Within LAK on r2SCAN geometries, an H on metal at an O vacancy holding one H (charge +1) in amorphous InGaZnO4 generated with a cooling rate of 3 K/ps (remark: such values missed their lab check, which had only other elements; a learned potential made the glass; some sites include a lasting rearrangement of the glass) is found to have a size of the quadrupole coupling C_Q of ²H (mean over the 7 sites where it's bonded to 1 In and 1 Zn) of 0.052 MHz.